Within ΔSCF with r2SCAN (spin-purified singlet), hexagonal boron nitride with C replacing B at (-1,0), (-1,1), (0,0), (0,1) and replacing N at (-1,-1), (-1,0), (0,-1), (0,0) is found to have an E_ZPL of 1.867 eV.
the neutral OV center in 3C-SiC with a back C atom under (−1, +1, +0.5)% strain was studied in ΔSCF r2SCAN, where its E_ZPL equals 1.018 eV.